{"formula": "Zr4Os2N", "sg": "Fd-3m", "xc": "r2SCAN", "crystal density [g cm⁻³]": 10.61, "energy relative to competing phases [meV atom⁻¹]": 32, "cohesive energy E_c [eV/atom]": 7.17, "electronic density of states at the Fermi level N(E_F) [per eV per atom]": 0.33}